Crystal, Space group, Functional, Result
MgMnIr₄Ga₂, P4/mmm, r2SCAN meta-GGA, quadrupole coupling size (Mn) 1.87 MHz; highest NQR line (Mn) 0.555 MHz
Ti₆ZnSb, P-6m2, r2SCAN meta-GGA, quadrupole coupling size (Sb) 1.15 MHz; highest NQR line (Sb) 0.334 MHz
BaMnV₂O₈, C2/m, r²SCAN+U, quadrupole coupling size (Mn) 7.00 MHz; highest NQR line (Mn) 2.00 MHz; field gradient Vzz (V) 0.63 ×10²¹ V/m²; field gradient's asymmetry (V) 0.44; quadrupole coupling size (V) 0.795 MHz; highest NQR line (V) 0.167 MHz
Pd₈Al₂B, C2/m, r2SCAN meta-GGA, quadrupole coupling size (B) 1.17 MHz; highest NQR line (B) 0.607 MHz